| formula | symmetry | system | method | remark | E_vac − E_CBM [eV] |
|---|---|---|---|---|---|
| sodium lithium zinc selenide (NaLiZnSe2) | C2/m | (110) slab, film thickness 15.2 Å | optPBE-vdW | - | 3.52 |
| potassium hexafluorophosphate | R-3 | (11-20) slab, film thickness 11.0 Å | GAM | - | 1.67 |
| WMoSeTe3 | - | neutral Te vacancy (site 1 of 3) in a sheet, 36-atom cell | r2SCAN meta-GGA | doubtful | 4.24 |
| Mg3S2Se | Cc | (010) surface, 18.3 Å film | DFT (PBEsol) | - | 3.45 |
| PdN2O6 | - | neutral N vacancy in a sheet, periodic cell with 36 atoms | DFT (PBEsol) | doubtful | 6.05 |
| TlO3Cl | R3m | (11-20) slab, film thickness 8.9 Å | r2SCAN meta-GGA | - | 2.39 |
| tin platinum oxide (SnPtO4) | Cmmm | (100) slab, film thickness 13.1 Å | HSEsol | - | 6.82 |
| Ba2MgBi2 | Cmc21 | (100) surface, 7.5 Å film | HSEsol | - | 3.21 |
| Pt3TeS5 | - | 2D sheet | DFT (PBEsol) | doubtful | 4.18 |
| YHBrI | P63mc | 2D sheet, number of layers: 3 | HISS | doubtful | 2.29 |
| CaHgSn intermetallic | P63mc | (11-20) slab, film thickness 9.6 Å | r2SCAN meta-GGA | - | 3.46 |
| Y2PtSi | Amm2 | (010) surface, 4.0 Å film | rev-vdW-DF2 | - | 2.39 |